Relaxed structures from a DFT study of ZnEt2 adsorbed on bare β-Si3N4(10-10)

They can include metastable forms and reference structures, such as a clean host or a free molecule. Learned potentials proposed many of the starting structures, and made any amorphous part.

A slab (C4H22N48Si36Zn), relaxed in r2SCAN+rVV10 with the first 48 atoms held:
111
Lattice="11.5584 0 0 -1.5723 11.451 0 0 0 30" pbc="T T F"
H 10.957 0.417 5
H 8.768 2.325 5
H 6.58 4.234 5
H 4.391 6.143 5
H 2.203 8.051 5
H 0.014 9.96 5
H 4.838 0.961 6.159
H 2.649 2.869 6.159
H 0.461 4.778 6.159
H 9.831 6.686 6.159
H 7.642 8.595 6.159
H 5.454 10.504 6.159
Si 10.872 0.317 6.477
Si 8.683 2.225 6.477
Si 6.495 4.134 6.477
Si 4.306 6.042 6.477
Si 2.118 7.951 6.477
Si -0.071 9.859 6.477
N 5.232 0.477 6.955
N 9.247 0.663 6.975
N 3.044 2.386 6.955
N 7.058 2.571 6.975
N 0.855 4.294 6.955
N 4.87 4.48 6.975
N 10.225 6.203 6.955
N 2.681 6.388 6.975
N 8.037 8.111 6.955
N 0.493 8.297 6.975
N 5.848 10.02 6.955
N 9.863 10.205 6.975
N 0.355 1.511 7.179
N 9.725 3.42 7.179
N 7.536 5.328 7.179
N 5.348 7.237 7.179
N 3.159 9.145 7.179
N 0.971 11.054 7.179
Si 1.998 1.187 7.629
Si -0.191 3.095 7.629
Si 9.18 5.003 7.629
Si 6.991 6.912 7.629
Si 4.803 8.82 7.629
Si 2.614 10.729 7.629
Si 6.138 1.516 7.997
Si 3.95 3.425 7.997
Si 1.761 5.333 7.997
Si -0.427 7.242 7.997
Si 8.943 9.15 7.997
Si 6.754 11.059 7.997
N 7.275 0.609 8.92
N 5.077 2.532 8.908
N 2.894 4.425 8.922
N 0.684 6.324 8.921
N 10.068 8.227 8.909
N 7.87 10.146 8.924
N 2.797 10.896 9.341
N -0.05 3.223 9.356
N 7.123 7.053 9.363
N 4.896 8.909 9.38
N 1.978 1.126 9.454
N 9.126 4.931 9.473
Si 6.195 8.184 10.313
Si 3.943 10.073 10.33
Si 3.43 0.479 10.409
Si 1.176 2.473 10.379
Si 10.626 4.341 10.391
Si 8.361 6.343 10.403
Si 7.36 0.743 10.646
Si 5.183 2.608 10.656
Si 2.954 4.505 10.68
Si 0.765 6.471 10.689
Si 10.222 8.36 10.67
Si 8.019 10.244 10.657
Si 8.056 3.705 10.811
N 6.947 2.442 10.899
N 9.745 10.062 10.915
Si -0.673 11.291 10.86
N 4.682 4.269 11.049
N 2.503 6.184 11.016
N 9.052 0.434 11.085
N 0.344 8.117 11.055
Si 3.555 7.428 11.157
N 0.18 1.31 11.325
Si 10.132 1.649 11.304
N 9.587 3.203 11.334
N 7.367 5.163 11.343
Si 5.749 5.479 11.277
N 5.187 7.048 11.32
N 2.996 8.967 11.344
N 0.851 10.823 11.33
N 4.287 1.469 11.365
N 2.036 3.382 11.39
N -0.176 5.345 11.387
N 9.19 7.314 11.375
N 6.985 9.172 11.374
N 4.865 11.017 11.359
Si 1.33 9.255 11.873
Zn 5.68 9.933 12.785
C 1.298 9.094 13.713
H 1.292 6.907 13.809
H 2.906 7.636 13.945
H 0.261 9.22 14.044
H 7.048 7.619 14.115
H 1.863 9.931 14.139
H 5.363 7.131 14.243
C 1.849 7.756 14.214
C 5.685 9.262 14.602
C 6.123 7.794 14.67
H 4.713 9.399 15.085
H 6.388 9.878 15.175
H 1.804 7.688 15.303
H 6.286 7.459 15.699

A slab (C4H22N48Si36Zn), relaxed in r2SCAN+rVV10 with the first 48 atoms held:
111
Lattice="11.5584 0 0 -1.5723 11.451 0 0 0 30" pbc="T T F"
H 10.957 0.417 5
H 8.768 2.325 5
H 6.58 4.234 5
H 4.391 6.143 5
H 2.203 8.051 5
H 0.014 9.96 5
H 4.838 0.961 6.159
H 2.649 2.869 6.159
H 0.461 4.778 6.159
H 9.831 6.686 6.159
H 7.642 8.595 6.159
H 5.454 10.504 6.159
Si 10.872 0.317 6.477
Si 8.683 2.225 6.477
Si 6.495 4.134 6.477
Si 4.306 6.042 6.477
Si 2.118 7.951 6.477
Si -0.071 9.859 6.477
N 5.232 0.477 6.955
N 9.247 0.663 6.975
N 3.044 2.386 6.955
N 7.058 2.571 6.975
N 0.855 4.294 6.955
N 4.87 4.48 6.975
N 10.225 6.203 6.955
N 2.681 6.388 6.975
N 8.037 8.111 6.955
N 0.493 8.297 6.975
N 5.848 10.02 6.955
N 9.863 10.205 6.975
N 0.355 1.511 7.179
N 9.725 3.42 7.179
N 7.536 5.328 7.179
N 5.348 7.237 7.179
N 3.159 9.145 7.179
N 0.971 11.054 7.179
Si 1.998 1.187 7.629
Si -0.191 3.095 7.629
Si 9.18 5.003 7.629
Si 6.991 6.912 7.629
Si 4.803 8.82 7.629
Si 2.614 10.729 7.629
Si 6.138 1.516 7.997
Si 3.95 3.425 7.997
Si 1.761 5.333 7.997
Si -0.427 7.242 7.997
Si 8.943 9.15 7.997
Si 6.754 11.059 7.997
N 7.275 0.609 8.918
N 5.077 2.531 8.907
N 2.896 4.427 8.922
N 0.685 6.324 8.92
N 10.066 8.226 8.907
N 7.867 10.145 8.922
N 2.799 10.896 9.342
N -0.049 3.223 9.357
N 7.126 7.056 9.363
N 4.884 8.896 9.388
N 1.98 1.129 9.454
N 9.127 4.932 9.473
Si 6.2 8.185 10.319
Si 3.942 10.078 10.337
Si 3.432 0.48 10.409
Si 1.18 2.477 10.38
Si 10.63 4.345 10.391
Si 8.364 6.346 10.403
Si 7.364 0.748 10.643
Si 5.185 2.611 10.655
Si 2.958 4.511 10.679
Si 0.768 6.477 10.687
Si 10.225 8.365 10.666
Si 8.022 10.248 10.654
Si 8.061 3.71 10.81
N 6.95 2.447 10.895
N 9.747 10.067 10.907
Si -0.67 11.295 10.862
N 4.686 4.272 11.047
N 2.51 6.194 11.011
N 0.346 8.123 11.043
N 9.057 0.44 11.079
Si 3.567 7.441 11.121
N 0.185 1.313 11.33
Si 10.137 1.653 11.304
N 9.591 3.207 11.335
N 7.371 5.167 11.346
Si 5.753 5.481 11.283
N 5.193 7.05 11.323
N 0.854 10.824 11.33
N 4.289 1.471 11.364
N 2.04 3.389 11.389
N -0.173 5.35 11.385
N 9.193 7.32 11.374
N 3.002 8.973 11.36
N 6.987 9.18 11.373
N 4.871 11.023 11.357
Si 1.33 9.254 11.875
Zn 5.704 9.966 12.794
C 1.22 9.099 13.712
H -0.907 8.6 13.778
H 1.575 8.101 13.998
H -0.562 10.324 13.992
H 6.894 7.56 14.136
C -0.21 9.315 14.224
H 1.912 9.817 14.167
H 5.168 7.271 14.361
C 5.752 9.359 14.632
C 6.021 7.852 14.727
H 6.561 9.906 15.131
H 4.839 9.625 15.171
H -0.265 9.196 15.307
H 6.2 7.531 15.758

A slab (C4H22N48Si36Zn), relaxed in r2SCAN+rVV10 with the first 48 atoms held:
111
Lattice="11.5584 0 0 -1.5723 11.451 0 0 0 30" pbc="T T F"
H 10.957 0.417 5
H 8.768 2.325 5
H 6.58 4.234 5
H 4.391 6.143 5
H 2.203 8.051 5
H 0.014 9.96 5
H 4.838 0.961 6.159
H 2.649 2.869 6.159
H 0.461 4.778 6.159
H 9.831 6.686 6.159
H 7.642 8.595 6.159
H 5.454 10.504 6.159
Si 10.872 0.317 6.477
Si 8.683 2.225 6.477
Si 6.495 4.134 6.477
Si 4.306 6.042 6.477
Si 2.118 7.951 6.477
Si -0.071 9.859 6.477
N 5.232 0.477 6.955
N 9.247 0.663 6.975
N 3.044 2.386 6.955
N 7.058 2.571 6.975
N 0.855 4.294 6.955
N 4.87 4.48 6.975
N 10.225 6.203 6.955
N 2.681 6.388 6.975
N 8.037 8.111 6.955
N 0.493 8.297 6.975
N 5.848 10.02 6.955
N 9.863 10.205 6.975
N 0.355 1.511 7.179
N 9.725 3.42 7.179
N 7.536 5.328 7.179
N 5.348 7.237 7.179
N 3.159 9.145 7.179
N 0.971 11.054 7.179
Si 1.998 1.187 7.629
Si -0.191 3.095 7.629
Si 9.18 5.003 7.629
Si 6.991 6.912 7.629
Si 4.803 8.82 7.629
Si 2.614 10.729 7.629
Si 6.138 1.516 7.997
Si 3.95 3.425 7.997
Si 1.761 5.333 7.997
Si -0.427 7.242 7.997
Si 8.943 9.15 7.997
Si 6.754 11.059 7.997
N 7.275 0.61 8.912
N 5.076 2.531 8.907
N 2.896 4.426 8.92
N 0.686 6.325 8.919
N 10.067 8.226 8.906
N 7.861 10.135 8.921
N 2.804 10.903 9.342
N -0.048 3.226 9.357
N 7.126 7.063 9.366
N 4.887 8.896 9.394
N 1.978 1.128 9.457
N 9.13 4.935 9.473
Si 6.206 8.196 10.332
Si 3.955 10.094 10.346
Si 3.442 0.488 10.409
Si 1.182 2.485 10.384
Si 10.631 4.348 10.392
Si 8.366 6.349 10.402
Si 7.366 0.75 10.636
Si 8.028 10.259 10.647
Si 5.19 2.615 10.654
Si 2.964 4.516 10.676
Si 0.775 6.471 10.685
Si 10.218 8.369 10.663
Si 8.064 3.713 10.811
Si -0.664 11.308 10.845
N 6.954 2.451 10.89
N 9.756 10.075 10.891
N 9.068 0.453 11.038
N 4.691 4.278 11.039
N 2.518 6.201 11
N 0.344 8.122 11.035
Si 3.575 7.452 11.094
N 0.191 1.32 11.333
Si 10.142 1.66 11.303
N 9.593 3.213 11.34
N 7.375 5.17 11.345
Si 5.757 5.488 11.269
N 5.2 7.056 11.331
N 2.994 8.976 11.336
N 0.856 10.832 11.329
N 4.29 1.481 11.369
N 2.045 3.397 11.389
N -0.169 5.351 11.386
N 9.191 7.325 11.374
N 7 9.192 11.39
N 4.881 11.032 11.361
Si 1.33 9.256 11.854
Zn 5.872 10.058 12.861
H 8.897 10.603 13.397
H 8.46 0.697 13.817
H 4.238 8.389 13.773
H 3.136 10.724 13.798
C 4.653 9.252 14.303
C 6.973 11.151 14.262
C 8.376 10.612 14.357
H 8.389 9.585 14.726
C 3.622 10.287 14.675
H 8.986 11.211 15.046
H 5.27 8.913 15.134
H 4.067 11.112 15.234
H 6.43 11.122 15.203
H 2.833 9.857 15.305
